DFT-PBEsol run on InGa4YN6 [P3m1] finished: theoretical electronic band gap = 0.76 eV